First-principles data

- Lu2Ba3O5Cl2 (I4/mmm, #139): r2SCAN net magnetization 0.00 μB/atom
- lanthanum palladium silicide (LaPd3Si2) (Imma, #74): r2SCAN net magnetization 0.04 μB/atom
- zinc nickel manganese oxide (Zn5Ni24MnO30) (C2/m, #12): r2SCAN+U net magnetization 0.00 μB/atom
- niobium manganese cobalt silicide (NbMnCo3Si) (R3m, #160): r2SCAN net magnetization 1.13 μB/atom
- cobalt beryllium silicide (CoBe4Si) (P-6m2, #187): r2SCAN net magnetization 0.00 μB/atom
- AgMgInSe3 (Cm): r2SCAN+rVV10 net magnetization 0.00 μB/atom
- ordered K0.25Na0.25Li0.5Ge3P3 (Pm, #6): r2SCAN+rVV10 net magnetization 0.00 μB/atom
- CuLiNaPO4 (P32, #145): HSE06 net magnetization 0.00 μB/atom
- hafnium tantalum carbide (HfTa2C2) (R-3m, #166): r2SCAN net magnetization 0.00 μB/atom
- Ta7O13N3 (R3m, #160): HSE06 net magnetization 0.00 μB/atom
- iridium molybdenum oxide (Ir2Mo3O12) (P213, #198): r2SCAN+U net magnetization 0.00 μB/atom
- BiGaO4 (Cmmm): HSE06 net magnetization 0.00 μB/atom
- Li-Ni-Bi compound LiNiBi (Pnma, #62): r2SCAN+rVV10 net magnetization 0.00 μB/atom
- NiInSb (F-43m): r2SCAN net magnetization 0.00 μB/atom
- tantalum selenide (TaSe3) (P21/m, #11): rev-vdW-DF2 net magnetization 0.00 μB/atom
- Cd2NF (I41/amd, #141): HSE06+D3 net magnetization 0.00 μB/atom